With DFT (r2SCAN), we obtain for SbBO3 (P-1) (no spin) a ρ_calc of 4.21 g/cm^3 and an E_coh per atom of 5.40 eV per atom.

Calculations on CaNiCo₃O₈ (R3̄m, no. 166) with r²SCANh yield an Eg (r2SCANh) of 0.66 eV and an Eg,dir − Eg (r2SCANh) of 0.16 eV.

With DFT (r2SCAN), we obtain for CrZnAl₂ (I4/mmm, no. 139) (spin polarization neglected) a formation energy per atom of -0.04 eV per atom.

With DFT (r2SCAN), we obtain for CsMgCo₂O₆ (P1̄, no. 2) (remark: the magnetic order is undecided) a maximum magnetic moment on an individual atom of 1.20 μB, a magnetization of 0.24 T and a ferromagnetic stabilization energy relative to the lowest competing magnetic order of 0.0 meV per magnetic atom.